First-principles data

H2 adsorbed on a full inhibitor layer of CF3COOH (bound by CF3COOH + NH2* → C2O2F3* + NH3; 3.4 per nm²) on a-Si₃N₄ with an areal density of 4.3 per nm² for NH₂ and 4.3 per nm² for NH (in-plane cell area 1.16 nm², pressure of the gas 10 Pa) was studied in transition-state theory on r2SCAN+rVV10 (remark: this method missed its lab check on layers' densities and losses; one patch of a glass that a learned potential made; the slab has a lower form), where its log10 of the equilibrium fractional coverage of the molecular (non-dissociated) precursor state at 250 °C, ignoring its reactions equals -7.3.
A pair made of lithium replacing zinc and gallium on the zinc site in GaInO₄Zn [P2/m] (ordered cations, ground-state configuration in each charge state) was studied in hybrid DFT (HSE06) (remark: the supercell may bias an open shell's anisotropy; not checked against measurements), where its lowest principal elastic dipole moment at charge +1 and EF = Ev (positive sign: defect expands the lattice) equals -5.7 eV, its middle of the three eigenvalues of the elastic dipole P, charge state q = +1, Fermi level pinned at the VBM, P > 0 for expansion equals -3.1 eV and its largest principal value of the elastic dipole tensor in charge state +1 with the Fermi level at the VBM (positive for lattice expansion) equals 3.3 eV.
the reaction TiBr₄(g) + e⁻ → TiBr₃⁺(g) + Br⁻(g) + e⁻ was studied in ωB97M-V//ωB97X-D3(BJ) (remark: not checked against measurements), where its 0 K thermochemical limit for the reaction equals 8.55 eV.
Within r2SCAN+rVV10, the reaction O-H* + Mo(MeCp)(CO)2(NO) → O-Mo(CO)2(NO)* + MeCpH (Mo(MeCp)(CO)2(NO) = dicarbonyl(methylcyclopentadienyl)(nitrosyl)molybdenum) at a full inhibitor layer of acetic acid (bound by AcOH + OH* → C2H3O2* + H2O; 5.4 per nm²) on a-Al₂O₃ with a surface OH coverage of 7.2 per nm² (1.11 nm² periodic slab model) (remark: one patch of a glass that a learned potential made; the reference layer relaxed to a lower form; the slab has a lower form) is found to have a r‡(H–C) for the reacting atoms of 1.37 angstrom, a r‡(Mo–O) for the reacting atoms of 2.12 angstrom, a r‡(O–H) for the reacting atoms of 1.30 angstrom, a smallest of 5 reacting Mo–C interatomic distances at the saddle point of 2.54 angstrom and a reacting Mo-C distance at the transition state, longest of 5 of 3.90 angstrom.
Within rev-vdW-DF2//r2SCAN+rVV10, the reaction SiMe3(NMe2) → SiMe3* + NMe2* (with further changes of bonds; SiMe3(NMe2) = (dimethylamino)trimethylsilane) on bare C54-phase TiSi₂(001) (1.57 nm² periodic slab model) (remark: r2SCAN+rVV10 missed its lab check on barriers; includes a rearrangement of the surface; the slab has a lower form) is found to have a ΔE‡ (from the adsorbed state) of 0.83 eV.
Zinc replacing magnesium in sellaite (F₂Mg) (under the most favourable growth conditions for the dopant, Δμ_Zn = 0 eV and Δμ_Mg = -3.72 eV relative to the elemental phases) was studied in r2SCAN with HSE06 band edges (remark: not checked against measurements), where its charge-state 0 formation energy (EF at the VB maximum) equals 0.02 eV, its charge-state -1 formation energy (EF at the VB maximum) equals 9.34 eV and its charge-state -2 formation energy (EF at the VB maximum) equals 18.48 eV.
Within DFT (r2SCAN), Al₀.₈₃Sc₀.₁₇N in the NaCl (B1) structure containing 4.17% lanthanum on the metal sites (fully relaxed, single Al₃₈Sc₈La₂N₄₈ SQS) (remark: the same calculation in r2SCAN+rVV10 missed its lab check) is found to have an energy relative to the wurtzite-type (B4) structure of 373.1 meV per formula unit.
Chromium replacing arsenic in As₂Se₃ [C2/m] (Wyckoff position 4i, 6-fold coordinated by Se at 2.68 Å on average, Δμi = 0 for all elements (elemental references)) was studied in r2SCAN+rVV10 with HSE06 band edges (remark: not checked against measurements), where its defect formation energy E^f for a mid-gap Fermi level equals -1.98 eV and its stable charge state q at midgap EF equals 0.00 e.
gaseous Pt(PF3)3⁺ (doublet, cation of: tris(trifluorophosphine)platinum) was studied in ωB97X-D3(BJ), where its ZPE equals 0.902 eV.
Within detailed balance with unit sticking on r2SCAN+rVV10//rev-vdW-DF2, C2H6 adsorbed on Si-terminated NiSi2(111) (remark: the same calculation in rev-vdW-DF2 missed its lab check on binding energies) is found to have a log10(k_des/s⁻¹) at 200 °C of 12.0, a log10(k_des/s⁻¹) at 300 °C of 12.2 and a log10(k_des/s⁻¹) at 400 °C of 12.4.
a substrate-free ZrO₂ film with a thickness of 6 cation layers, cut parallel to the (100) plane of the polar Pca21 crystal (polar axis ∥ c, uncapped, with in-plane lattice relaxation, areas quoted as cut) was studied in one-shot HSE06 on r2SCAN+rVV10 orbitals and geometries (remark: not checked against measurements; the film left that phase as it relaxed, and what it became depends on the search), where its surface excess energy per unit area relative to the parent crystal, averaged over both sides equals 0.970 J/m^2 and its total energy relative to the bulk m-phase (P21/c) equals 322.0 meV per cation.
Within DFT (r2SCAN), an O atom (bonded to 3 In and 1 Ga; 2.24 Å from the defect) at interstitial H (charge +1; as a hydroxyl; nearest metals Ga at 2.4 Å, Zn at 2.6 Å, In at 2.7 Å, Ga at 2.8 Å and In at 2.9 Å) in amorphous In-Ga-Zn oxide (In:Ga:Zn = 2:2:1) (remark: not checked against measurements; a learned potential made the glass; without the cell's charged background, about 0.2 eV higher per unit of positive charge; with the core hole its sign may differ) is found to have an initial-state contribution to the O 1s binding energy shift from the average over O atoms in the defect-free film of 0.07 eV and an O 1s binding energy shift in the initial-state approximation, relative to the same atom without the defect of 0.00 eV.
Within RPBE-D3//r2SCAN+rVV10, octamethylcyclotetrasiloxane adsorbed on α-cristobalite SiO2(101) with 4.9 single silanols per nm² (0.61 intact molecules per nm²) (remark: the same calculation in r2SCAN+rVV10 missed its lab check) is found to have an E_ads (negative for stable adsorption) of -0.98 eV.
Within r2SCAN+rVV10, the reaction MoCl5 → MoCl4* + Cl* at a full inhibitor layer of 1,3-diisopropylimidazol-2-ylidene (bound by IiPr → C9H15N2* + ½ H2; 1.3 per nm²) on clean W(110) surface (1.48 nm² periodic slab model) (remark: not checked against measurements; an unconfirmed saddle; the inhibitors move aside, over an unknown barrier) is found to have an apparent barrier (transition state vs. separated reactants) of -6.02 eV, a ΔE‡ (from the adsorbed state) of 0.10 eV and a change in transition-state energy due to the inhibitor (inhibited − uninhibited, most favorable site on each) of 0.74 eV.
A freestanding 0.71 nm thick membrane with (100) surface orientation, made of CoSi₂ [Fm3̄m] (ordered array of 7.1 hydrogen adatoms per nm² on the upper face of 5 atomic layers ending in silicon on both sides) was studied in PBEsol on rescaled r2SCAN geometries (remark: not checked against measurements), where its surface binding energy per adsorbed H atom with respect to ½ H₂ (negative if favourable, not ZPE-corrected) equals -0.60 eV.
the gas-phase dissociative ionization e⁻ + ZnMe(tBu) → ZnMe + tBu⁺ + 2 e⁻ was studied in PBE0-D3(BJ)//ωB97X-D3(BJ) (remark: not checked against measurements), where its 0 K thermochemical limit for the reaction equals 9.11 eV.
Within rev-vdW-DF2, the reaction CH3C(N)NC(CH2)O* → CH3C(N)NCCH2* + O* on Cu(111) (remark: not checked against measurements) is found to have a reaction energy with each species adsorbed separately of 1.02 eV.
Within hybrid DFT (HSE06), magnesium replacing titanium in anatase (O₂Ti) (remark: this charge state isn't settled) is found to have a nearest-neighbor Mg-O distance (charge state -2) of 2.02 angstrom and a Mg dopant offset from the lattice site at q = -2 of 0.00 angstrom.
Within r2SCAN-D4//ωB97X-D3(BJ), the gas-phase dissociative electron attachment e⁻ + GaMe(OSiH3) → Ga(OSiH3)⁻ + CH3 (remark: not checked against measurements) is found to have a 0 K thermochemical limit for the reaction of 0.66 eV.
Within r2SCAN + Boltzmann transport with a constant mean free path, RbAu4In2 [I4/mcm] (r2SCAN structure) (remark: this method missed its lab check; the mean Hall coefficient's sign depends on the scattering that is assumed; the bands' parts of the mean Hall coefficient nearly cancel, so unequal scattering could change even its sign; so anisotropic that a polycrystal's value can lie far from the mean) is found to have a 295 K ordinary Hall coeff. (low field, B along a, − for electrons, + for holes) of -6.81 ×10⁻¹⁰ m³/C, a 295 K low-field ordinary Hall coefficient (B along c, electrons negative, holes positive) of -2.01 ×10⁻¹⁰ m³/C and an ordinary RH at 295 K (low-field limit, directional average, negative if electron-like) of -5.21 ×10⁻¹⁰ m³/C.
rutile TiO₂ with 2 W_Ti + 1 V_Ti per 8 f.u. (lowest-energy configuration found, zero stress, space group C2/m, axes of the ideal rutile cell with a ≤ b) was studied in PBEsol on r2SCAN+rVV10 geometries (remark: this method missed its lab check; its symmetry isn't settled), where its electronic contribution to the permittivity along a equals 6.72, its ε∞ along b equals 6.72 and its cc component of the high-frequency dielectric tensor ε∞ equals 7.08.
the process OsOCl₂(g) + e⁻ → OsOCl(g) + Cl⁺(g) + 2e⁻ was studied in PBE0-D3(BJ)//ωB97X-D3(BJ) (remark: not checked against measurements; includes a large, rough spin-orbit shift), where its 0 K thermochemical limit for the reaction equals 16.76 eV.
Within HSE06-D3(BJ) on r2SCAN+rVV10 geometries, a 5-layer stack of WS2 in AbA CaC AbA BaB AcA stacking (anion positions in capital letters, lowest atomic plane first) (remark: not checked against measurements) is found to have a dipole potential step (upper vacuum relative to lower vacuum) of -49.6 mV and an out-of-plane 2D polarization (positive upward) of -0.439 pC/m.
Within rev-vdW-DF2, As-doped Mo(110) (one substitutional dopant, site 2.1 Å below the surface) (remark: this method missed its lab check on pure metals) is found to have an E_subst for As replacing Mo, with μ(As) = E(AsH₃, gas) − (3/2)E(H₂, gas) and μ(Mo) = E(solid Mo) per atom of -0.26 eV and a segregation energy relative to the equivalent site 4.4 Å below the surface (negative if this site is favored) of 0.19 eV.